{"formula": "rhombohedral FeCu4", "sg": "R-3m, #166", "xc": "optB88-vdW", "magnetic moment [Bohr magnetons per atom]": 0.5, "measured": "Fe0.2Cu0.8 (alloy, fcc, Fm-3m): saturation moment per atom 0.61 μB (nanostructure, per Fe atom, extrapolated to 0 K, nanocrystalline metastable alloy, magnetization)"}
{"formula": "monoclinic HfZrSiGe", "sg": "Pm, #6", "case": "biaxially strained by -2% in the (001) plane", "xc": "PET-MAD-S 1.6 (machine-learned potential)", "strain energy E_s [meV/atom]": 10.59, "average of the two in-plane principal stresses (tension taken as positive) [GPa]": -4.836}
{"formula": "hexagonal Mo3VTe8", "sg": "P-6m2, #187", "case": "biaxially strained by +3% in the (0001) plane", "xc": "DFT-PBE", "magnetic moment [Bohr magnetons per atom]": 0.1}
{"formula": "rhombohedral In3GaO6", "sg": "R3, #146", "case": "biaxially strained by +2.4% in the (11-20) plane", "xc": "DFT-PBEsol", "c [Å]": 14.56, "ρ [g/cm^3]": 6.934, "nearest-neighbor distance averaged over all atoms [Å]": 2.054, "shortest bond length from In to its first coordination sphere [Å]": 2.108, "maximum first-shell bond length around indium [Å]": 2.334, "ε_⊥ (normal to the (11-20) plane) [%]": -2.162}
{"formula": "rhombohedral ScGaN2", "sg": "R-3m, #166", "case": "in the ScAlN2 lattice", "xc": "HSEsol", "theoretical energy band gap [eV]": 1.9}
{"formula": "PtPd", "sg": "Fd-3m", "xc": "DFT-r2SCAN", "energy difference ΔE with respect to the R-3m ordered configuration [meV/atom]": 1.699}
{"formula": "tetragonal GeSi5", "sg": "I-4m2, #119", "xc": "HSE06@PBE", "theoretical direct band gap [eV]": 1.149}
{"formula": "tetragonal BaFe2PbO6", "sg": "P4/mmm, #123", "xc": "DFT-PBEsol", "remark": "doubtful: it includes the strain energy of another functional's geometry", "E_f [eV/atom]": -1.6}